We ran HSE06 on a neutral Se-on-S antisite (site 3 of 3) in W₃MoS₆Se₂ in No. 187 (supercell size: 36 atoms, reference: pure elements) (remark: doubtful: it includes the strain energy of another functional's geometry) and found that its defect formation energy is 0.26 eV.

We ran PBEsol on a neutral Hf-on-Ti antisite in HfNbTi₂O₈ in No. 71 (supercell size: 36 atoms, reference: pure elements) and found that its defect formation energy is -0.98 eV.

When a neutral vacant P site (site 4 of 5) in In₃Al₃P₅As in No. 1 (supercell size: 24 atoms, reference: pure elements) is calculated with AM05 (remark: doubtful: it includes the strain energy of another functional's geometry), the defect formation energy is 3.06 eV.

When a neutral N interstitial in Sc2GaAl2N5 in Imm2 (50-atom cell, from the pure elements) is calculated with r2SCAN, the defect formation energy is 2.03 eV.